r2SCAN+rVV10 predicts that Ag2PbP2 [Cmcm] has a formation enthalpy of 0.07 eV per atom. HSEsol predicts that Cs3Sr2H7 [I4/mmm] has a formation enthalpy of -0.41 eV per atom. r2SCAN+rVV10 predicts that Ag3Au5S4 [P1] has a formation enthalpy of -0.10 eV per atom. r2SCAN+U predicts that CoI₂ [I4̄3m, cubic] has a formation enthalpy of -0.31 eV per atom. Experimentally, CoI2 (P-3m1) has a formation enthalpy of -88.7 kJ/mol, or -0.306 eV/atom (298 K).